Calculated properties

Task: estimate the r²SCAN+rVV10 result for the reaction O-H* + In(acac)3 → O-In(acac)2* + Hacac (first ligand exchange) on hydroxylated α-Al2O3(0001) surface with 15.3 nm⁻² of bridging OH (lateral cell size 1.37 nm²) (remark: crowded by its periodic images).
Answer: saddle-point distance R(H···O) of the bond formed in the reaction 1.03 angstrom, saddle-point distance R(In···O) of the bond formed in the reaction 2.17 angstrom, TS bond length of the scissile O-H bond 1.59 angstrom, transition-state In-O bond length, shorter of the two bonds broken 2.81 angstrom and transition-state In-O bond length, longer of the two bonds broken 4.94 angstrom

Q: What does binary-encounter-Bethe (BEB) theory on G0W0 levels//ωB97X-D3(BJ) give for gaseous C3F3 (name: trifluoropropargyl radical) (remark: not checked against measurements)?
A: The electron energy at the ionization cross section maximum is 100 eV.

Q: What does DD-RSH-CAM give for a Nb dopant on a Li site (Nb_{Li}) in ferroelectric TaLiO3 (remark: a further charge may be stable)?
A: The highest stable defect charge state is 4 e and the lowest stable net charge is -2 e.

Task: estimate the r²SCAN result for a free-standing (0001) slab, 1.08 nm thick, of Os (space group P6_3/mmc, no. 194) (5 atomic planes, ordered array of 7.7 F adatoms per nm² on the upper surface, at 300 K, current flow in the [1-100] direction) (remark: not checked against measurements).
Answer: Sharvin conductance per unit width 17.6 G₀/nm, ballistic conductance per unit cross-sectional area 1.26 ×10¹⁵ S/m², conductance per unit cross section relative to bulk in the ballistic limit 1.12, fraction of bulk conductivity at the same constant scattering time 0.802 and ballistic conductance relative to the clean film along the same crystal direction 0.809